DFT results

| Crystal | System | Theory | Mean length of the bonds involved in the stretch [Å] |
|---|---|---|---|
| α-cristobalite SiO2(101) slab bearing 4.9 single silanols (≡Si-OH) per square nanometer of surface | band of the Si-O stretch of O bonded to Mo and Si (mixed with the Mo-O stretch of O bonded to Mo and Si; one mode per cell) at the reacting site before the step O-MoOCl3* + H2S → O-MoOCl2(SH)* + HCl (earlier: MoOCl4 binds at O-H and loses Cl as HCl), 1.6 nm² cell | rev-vdW-DF2 | 1.668 |